Computed values

We ran HSE06 on r²SCAN geometries on an O atom (bonded to 1 In and 2 Zn; 3.46 Å from the defect) at an O vacancy (charge 0; the missing O was bonded to 1 In, 1 Ga and 2 Zn; nearest metals Ga at 1.7 Å, In at 1.8 Å, Zn at 2.5 Å, Zn at 2.6 Å and Ga at 3.4 Å) in amorphous InGaZnO<sub>4</sub> cooled from the melt at 270 K/ps (remark: such values missed their lab check; a learned potential made the glass) and found that its C_Q (e²qQ/h) of ¹⁷O is 5.09 MHz.